Task: estimate the LAK on r2SCAN geometries result for an O atom (bonded to 1 Ga and 2 Zn; to 1 In, 1 Ga and 2 Zn without the defect; 3.21 Å from the defect) at interstitial H (charge -1; as a hydroxyl; nearest metals Ga at 2.6 Å, Ga at 2.7 Å, In at 2.9 Å, Ga at 3.0 Å and Ga at 3.4 Å) in InGaZnO₄ (amorphous) (remark: such values missed their lab check; a learned potential made the glass; metals trap two of the electrons, and in HSE06 such forms are almost never as stable as charge +1; includes a lasting rearrangement of the glass).
Answer: ¹⁷O QCC (C_Q) -4.28 MHz

Q: What does DFT (r2SCAN) give for an O atom (bonded to 1 In and 4 Zn at 2.01 to 2.31 Å) in indium zinc oxide (amorphous, 1 In per 5 Zn) (no defects, quench #5) (remark: such values missed their lab check; a learned potential made the glass)?
A: The ¹⁷O QCC (C_Q) is 2.44 MHz and the η (EFG) is 0.79.

Task: estimate the HSE06 on r2SCAN geometries result for an O atom (bonded to 3 Ga at 1.89 to 1.97 Å) in gallium zinc oxide (amorphous, 5 Ga per 1 Zn) (no defects, quench #4) (remark: such values missed their lab check; a learned potential made the glass; the sign means little, as η is near 1).
Answer: ¹⁷O QCC (C_Q) -4.49 MHz

Task: estimate the LAK on r2SCAN geometries result for an O atom (bonded to 2 Ga and 1 Zn; 3.50 Å from the defect) at interstitial H (charge +1; as a hydroxyl; nearest metals Ga at 2.4 Å, Zn at 2.6 Å, In at 3.0 Å, Ga at 3.1 Å and Zn at 3.3 Å) in amorphous In-Ga-Zn-O (In:Ga:Zn = 1:3:2) (remark: such values missed their lab check; a learned potential made the glass).
Answer: ¹⁷O QCC (C_Q) 4.79 MHz

Q: What does HSE06 on r2SCAN geometries give for an O atom (bonded to 2 In and 2 Ga; to 2 In and 1 Ga without the defect; 3.38 Å from the defect) at interstitial H (charge -1; as a hydroxyl; nearest metals Ga at 2.5 Å, In at 2.7 Å, Ga at 2.7 Å, In at 2.9 Å and Ga at 3.1 Å) in amorphous In-Ga-Zn-O (In:Ga:Zn = 3:1:1) (remark: such values missed their lab check; a learned potential made the glass; it may ionize in a larger cell; metals trap two of the electrons, and in HSE06 such forms are almost never as stable as charge +1; includes a lasting rearrangement of the glass; the sign means little, as η is near 1)?
A: The ¹⁷O QCC (C_Q) is 3.29 MHz.

Task: estimate the DFT (r2SCAN) result for an O atom (bonded to 1 In and 2 Ga at 1.87 to 2.17 Å) in amorphous In-Ga-Zn oxide (In:Ga:Zn = 2:3:1) (defect-free, quenched sample 4) (remark: such values missed their lab check; a learned potential made the glass).
Answer: ¹⁷O QCC (C_Q) 4.54 MHz and η (EFG) 0.10

Task: estimate the LAK on r2SCAN geometries result for an O atom (bonded to 1 In and 2 Zn; 3.41 Å from the defect) at an O vacancy holding one H (charge +1; as H on metal; the missing O was bonded to 2 In and 2 Zn; nearest metals Zn at 2.0 Å, In at 2.1 Å, In at 2.1 Å, Ga at 3.7 Å and Ga at 3.7 Å) in amorphous In-Ga-Zn oxide (In:Ga:Zn = 5:1:6) (remark: such values missed their lab check; a learned potential made the glass; includes a lasting rearrangement of the glass).
Answer: ¹⁷O QCC (C_Q) 2.76 MHz

Task: estimate the LAK on r2SCAN geometries result for an O atom (bonded to 2 In and 1 Ga; 3.13 Å from the defect) at an O vacancy (charge +2; the missing O was bonded to 2 In and 2 Ga; nearest metals In at 2.1 Å, Ga at 2.2 Å, In at 2.2 Å, Ga at 2.5 Å and Ga at 3.7 Å) in indium gallium oxide (amorphous, 2 In per 1 Ga) (remark: such values missed their lab check; a learned potential made the glass).
Answer: ¹⁷O QCC (C_Q) 5.23 MHz